Simulation summary

At the r2SCAN ΔSCF on r2SCAN+rVV10 geometries level, a surface Zr atom (bonded to 7 O; 1.6 Å below the adsorbate-free surface's top heavy atom) beside intact adsorbed acetone on hydroxylated monoclinic ZrO2(-111) surface (4.5 bridging OH/nm²) (adsorbed at an areal density of 0.75/nm²) (remark: its lab check passed, but had no case like this; its calibration, in a metal, may not carry over; a bond of the surface opens; less sure for a transition metal in a compound) shows a Zr 3d5/2 core-level binding energy (CLBE, from the surface's pre-adsorption vacuum level, aligned to one measured peak) of 185.85 eV. According to HSE06 ΔSCF on r2SCAN+rVV10 geometries, a Zr atom (in Cl3Zr; bonded to 3 Cl, and to 2 F of the surface) of reacted ZrCl4 (split into Cl3FZr (with F from the slab, on F) and Cl (on Si)) on Si(111):F with a single F on every topmost Si atom (adsorbed at an areal density of 0.87/nm²) (remark: its lab check passed, but had no case like this; an idealized termination; its calibration, in a metal, may not carry over; other products may be lower; less sure, as electrons probably drifted into a level that the hole pulls down; less sure for a transition metal in a compound) has a Zr 3d5/2 core-level binding energy (CLBE, from the surface's pre-adsorption vacuum level, aligned to one measured peak) of 188.83 eV.